DFT results

Formula & Symmetry & Method & Electron effective mass m* [m_e] \\
\hline
Ga$_{2}$Li$_{2}$Se$_{3}$Te & #5 & PBEsol & 0.23 \\
RbFeF6 & R-3m & HSE06 & 3.31 \\